DFT results

crystal & symmetry & method & remark & formation energy referenced to the R3̄m phases of Ni₃Zn₃Ga and Ni₃Al₃Ga [meV/atom] \\
\hline
Ni3AlZn2Ga & C2/m & vdW-DF3-opt1 & doubtful: it includes the strain energy of another functional's geometry & 6.788 \\